1. CuYCaTeS2 (Cmcm, no. 63): DFT-r2SCAN 11 component of the elastic stiffness tensor in Voigt notation 137 GPa, 12 component of the elastic stiffness tensor in Voigt notation 27.7 GPa, 13 component of the elastic stiffness tensor in Voigt notation 11.5 GPa, 22 component of the elastic stiffness tensor in Voigt notation 67.0 GPa, 23 component of the elastic stiffness tensor in Voigt notation 23.7 GPa, 33 component of the elastic stiffness tensor in Voigt notation 88.5 GPa